{"formula": "HAsTeO5", "sg": "P2_1/c, No. 14", "xc": "r2SCAN + SOC", "r2SCAN gap with the coupling [eV]": 3.72}
{"formula": "C11H12N4O8Zn2", "sg": "P-1, No. 2", "xc": "r2SCAN + SOC", "r2SCAN gap with the coupling [eV]": 2.38}
{"formula": "Ba4BiTe2Br", "sg": "I4/mmm", "xc": "r2SCAN + SOC", "r2SCAN gap with the coupling [eV]": 0.35}
{"formula": "C14H19NO5S", "sg": "P21", "xc": "r2SCAN + SOC", "r2SCAN gap with the coupling [eV]": 4.79}
{"formula": "C2H2AgClN2S2", "sg": "P212121", "xc": "r2SCAN + SOC", "r2SCAN gap with the coupling [eV]": 2.62}
{"formula": "Rb2GeOSe2", "sg": "C2/m, No. 12", "xc": "r2SCAN + SOC", "r2SCAN gap with the coupling [eV]": 2.70}
{"formula": "(H3O)Al(H5O2)F5·2H2O", "sg": "Pc, No. 7", "xc": "r2SCAN + SOC", "r2SCAN gap with the coupling [eV]": 7.15}
{"formula": "zinc hexafluoroarsenate", "sg": "P-1, No. 2", "xc": "r2SCAN + SOC", "r2SCAN gap with the coupling [eV]": 5.38}
{"formula": "PdGeS3", "sg": "Cmc21", "xc": "r2SCAN + SOC", "r2SCAN gap with the coupling [eV]": 0.78}
{"formula": "C17H15BrN2O3", "sg": "P-1, No. 2", "xc": "r2SCAN + SOC", "r2SCAN gap with the coupling [eV]": 3.78}
{"formula": "Rb2TiP2", "sg": "Ibam", "xc": "r2SCAN + SOC", "r2SCAN gap with the coupling [eV]": 0.65}
{"formula": "AgBi5Nb4O18", "sg": "Cm", "xc": "r2SCAN + SOC", "r2SCAN gap with the coupling [eV]": 2.25}
{"formula": "sulphuric acid", "sg": "C2/c, No. 15", "xc": "r2SCAN + SOC", "r2SCAN gap with the coupling [eV]": 7.11}
{"formula": "CaSn2S4", "sg": "Pnma, No. 62", "xc": "r2SCAN + SOC", "r2SCAN gap with the coupling [eV]": 1.47}
{"formula": "CaGa2As2", "sg": "P2/m, No. 10", "xc": "r2SCAN + SOC", "r2SCAN gap with the coupling [eV]": 0.80}
{"formula": "HfZr2Ni4Sb4", "sg": "I-42m, No. 121", "xc": "r2SCAN + SOC", "r2SCAN gap with the coupling [eV]": 0.76}
{"formula": "Cu2HgO", "sg": "I41/amd", "xc": "r2SCAN + SOC", "r2SCAN gap with the coupling [eV]": 0.90}
{"formula": "Y3SbO7", "sg": "Cmcm, No. 63", "xc": "r2SCAN + SOC", "r2SCAN gap with the coupling [eV]": 3.84}
{"formula": "Tl2Pb3Br8", "sg": "C2/m, No. 12", "xc": "r2SCAN + SOC", "r2SCAN gap with the coupling [eV]": 2.61}
{"formula": "Na2Mg2RuH8", "sg": "Pbam, No. 55", "xc": "r2SCAN + SOC", "r2SCAN gap with the coupling [eV]": 3.18}
{"formula": "Ba2Zn3F10", "sg": "C2/m, No. 12", "xc": "r2SCAN + SOC", "r2SCAN gap with the coupling [eV]": 5.29}
{"formula": "C18H16Br2N4", "sg": "P2_1/c, No. 14", "xc": "r2SCAN + SOC", "r2SCAN gap with the coupling [eV]": 1.90}
{"formula": "Cs3Sn2Br3Cl4", "sg": "Immm, No. 71", "xc": "r2SCAN + SOC", "r2SCAN gap with the coupling [eV]": 0.95}
{"formula": "Tl3Mg2Br7", "sg": "Cmmm, No. 65", "xc": "r2SCAN + SOC", "r2SCAN gap with the coupling [eV]": 3.02}
{"formula": "Ac2SnCl2", "sg": "P-3m1, No. 164", "xc": "r2SCAN + SOC", "r2SCAN gap with the coupling [eV]": 0.66}
{"formula": "SrSn2Se3", "sg": "Immm, No. 71", "xc": "r2SCAN + SOC", "r2SCAN gap with the coupling [eV]": 0.69}
{"formula": "Cs2Li2SnBr6", "sg": "C2/m, No. 12", "xc": "r2SCAN + SOC", "r2SCAN gap with the coupling [eV]": 3.19}
{"formula": "YCoTeO6", "sg": "P-31c, No. 163", "xc": "r2SCAN + SOC", "r2SCAN gap with the coupling [eV]": 2.36}
{"formula": "Ac2ScInO6", "sg": "P2_1/c, No. 14", "xc": "r2SCAN + SOC", "r2SCAN gap with the coupling [eV]": 4.63}
{"formula": "CsTlF2", "sg": "C2/m, No. 12", "xc": "r2SCAN + SOC", "r2SCAN gap with the coupling [eV]": 3.95}
{"formula": "C16H17N5O2", "sg": "Cc, No. 9", "xc": "r2SCAN + SOC", "r2SCAN gap with the coupling [eV]": 2.96}
{"formula": "CaInF5", "sg": "C2/c, No. 15", "xc": "r2SCAN + SOC", "r2SCAN gap with the coupling [eV]": 5.95}